BaNiS3 (P6_3/mmc) / r²SCAN / E_f -1.14 eV atom⁻¹
L12 CrPd3 / mBEEF / magnetic moment 0.00 μ_B/atom
KAg2PCl6 (R3) / TASK / CBM effective mass 3.32 m₀
BaRh2Sn (Pmmn) / PBEsol / cell volume per atom 23.6 Å^3/atom
Y6TaO12 (R-3) / OFR2 (remark: doubtful: it includes the strain energy of another functional's geometry) / E_f -3.50 eV atom⁻¹
Sc5Ag4Sn (P4/mmm) / PET-OMat-S (machine-learned potential) / lowest zone-center optical phonon frequency (negative if imaginary) 45.91 cm-1
SbCl5 (P21/c), at 1 GPa / r²SCAN+D3(BJ) / mh* (harmonic average over directions) 2.098 m₀
Ba4PTe2Br (I4/mmm) / MS-B86bl / E_f -1.76 eV atom⁻¹
AuRhGeS4 (Imma), -2.25% biaxial strain in (100), no Poisson relaxation / r²SCAN / mean in-plane normal stress in the tension-positive convention -6.146 GPa
germanium disulfide (GeS2) (P4_2/nmc) / MACE-MPA-0+D3(BJ) (machine-learned potential) / elastic tensor component C44 2.01 GPa / ν_VRH 0.272
ScSiSe3 (Cmc2_1), in the unit cell of ScGeSe3 / rev-vdW-DF2 / mean density of states in a window of roughly ±0.2 eV centred on EF 0.233 states/eV per atom
C6Cl4Te6Ru2 (C2/m), at 2 GPa / r²SCAN+rVV10 / mh* (harmonic average over directions) 1.087 m₀